{"formula": "Si at the Al site in the (111)-oriented Al3Sc/TiN coincidence-lattice interface with Ti-terminated TiN", "case": "one solute per 0.87 nm² of interface, lattice-matched at 1:4 surface cells with a 0° twist, mismatch strain of -3.4% and -3.4% taken up by TiN", "xc": "r2SCAN", "remark": "not checked against measurements; an idealized interface, with no sites tried inside the TiN; the conductor would break within itself first", "free-surface segregation energy from a substitutional site in bulk Al3Sc (negative if bound), solute on the Al3Sc fracture surface [eV]": -0.56}